First-principles data

crystal & space group & case & theory & remark & distance from arsenic to the closest atom in its first coordination shell [Å] & longest As–neighbour distance in the first coordination sphere [Å] \\
\hline
B6N5As & Cm & - & r²SCAN & - & 1.860 & 1.910 \\
As$_{3}$Sb & Pm, #6 & - & PBEsol & - & 2.514 & 3.262 \\
SrPd$_{2}$As$_{2}$ & I4/mmm, #139 & +3% biaxial strain in the (001) plane, other dimensions held & r²SCAN & doubtful & 2.590 & 2.643 \\
As4S3Se3 & Cm & - & PBE+D3(BJ) & - & 2.300 & 2.801 \\
Al$_{4}$PAsSb$_{2}$ & Cm, #8 & - & PBEsol & - & 2.461 & 2.545 \\
Nb2AsP & Pc & - & PBE & - & 2.584 & 2.611 \\
In4AlPAs4 & Cm & - & r²SCAN & - & 2.460 & 2.648 \\
Co$_{2}$SbAsS$_{2}$ & P2$_{1}$, #4 & - & PBE & - & 2.387 & 2.412 \\
CaBAs & C2/m, #12 & - & r²SCAN & - & 2.487 & 2.713 \\